Calculated properties

Calculations on the reaction SiH3Me → SiH2Me* + H* (opening one of the surface's Si-O bonds; SiH3Me = methylsilane) on dried amorphous SiO2, with strained, exposed Si and 1.4 free OH per nm² (1.45 nm² cell) with r2SCAN+rVV10 (remark: one patch of a glass that a learned potential made; the slab has a lower form) yield a Bader charge of the reacting O atom at the transition state of -1.66 e and a Bader charge of the reacting H atom at the transition state of -0.76 e.

With r2SCAN+rVV10, we obtain for the etch step *Hf + *OH + HBr(g) → *Hf-Br + H2O(g) (HBr turning OH into H2O; once the site has reacted with 1 HBr) on clean monoclinic HfO2(-111) surface (surface area of 1.31 nm² per cell) a Bader charge of the reacting O atom at the transition state of -1.29 e, a Bader charge of the reacting Br atom at the transition state of -0.31 e and a Bader charge of the reacting H atom at the transition state of 0.31 e.

With r2SCAN+rVV10, we obtain for the reaction Mo(CO)6 → Mo(CO)5* + CO at a full inhibitor layer of iodoethane (bound by EtI + H* → C2H5* + HI; 4.5 per nm²), less one molecule per cell, on amorphous Al2O3 with 7.2 OH per nm² (1.11 nm² cell) (remark: an unconfirmed saddle; one patch of a glass that a learned potential made; the slab has a lower form) a Bader charge of the reacting O atom at the transition state of -1.43 e, a Bader charge of the reacting Mo atom at the transition state of 1.44 e and a Bader charge of the reacting C atom at the transition state of 1.14 e.